## Na3Cl2I (space group P-3m1), Se substituting for I, 1 in 4
DFT-PBE results
remark: doubtful: the moment doesn't fit the electron count, so bands are partly filled on this k-mesh
net spin moment of the cell: 0.778 μB
largest spin moment on one atom: 0.250 μB

## strontium disilicide (space group P4_332), Ga atom occupying a Si lattice site (Ga_Si), 1/16 substitution
r²SCAN+rVV10 results
remark: doubtful: it includes the strain energy of another functional's geometry
substitution energy: -0.3 eV

## Zn2AsBr(11-20) surface (space group R3m), film thickness 6.1 Å
DFT-HSE06 results
ionization potential: 5.8 eV

## Ni2CuAl (space group Pmm2)
PET-OMat-S (machine-learned potential) results
volume: 12 Å³/atom

## Ga4PN3 (space group P-43m), C atom occupying a N lattice site (C_N), 1/12 substitution
r²SCAN+SOC results
remark: doubtful: it includes the strain energy of another functional's geometry
substitution energy: 2.7 eV

## In4Te2SeS (space group P3m1)
PBE+D3(BJ) results
lattice constant a: 4.153 Å
lattice constant c: 16.92 Å

## AlGa5As6(010) surface (space group Cm), film thickness 12.2 Å
HSE06@PBE results
ionization potential: 5.3 eV

## Mo2GaC MAX phase (space group P63/mmc), neutral C vacancy, 32-atom cell
DFT-PBEsol results
density of states within about 0.4 eV of the Fermi level: 0.529 states/eV per atom

## TiGeO4 (space group Pmn21), (100) surface, 4.4 Å film
LDA+U results
calculated band gap: 1.3 eV

## Bi4S3Se3 (space group Pm)
optB86b-vdW results
calculated widest gap near the Fermi level: 1.078 eV
calculated gap between filled and empty levels: 1.078 eV

## MoCrB2 (space group I41md)
DFT-PBE results
volume: 9 Å³/atom

## lanthanum yttrium oxide(11-20) surface (space group P-3m1), film thickness 7.5 Å
MACE-MPA-0 (machine-learned potential) results
surface energy: 1.1 J/m2

## TlAlPAs (space group P3m1), (11-20) surface, 8.2 Å film
PET-OMAD-S (machine-learned potential) results
surface energy: 0.4 J/m2

## ZrCuSiAs (space group P4/nmm)
DFT-PBE results
density of states within about 0.4 eV of the Fermi level: 0.197 states/eV per atom

## tin dioxide, In atom occupying a Sn lattice site (In_Sn) in a sheet, x_In = 14.3%
DFT-PBE results
net spin moment of the cell: 1 μB
largest spin moment on one atom: 0.082 μB

## TaTi3Si4 (space group Pmmm)
DFT-PBEsol results
bulk modulus: 151 GPa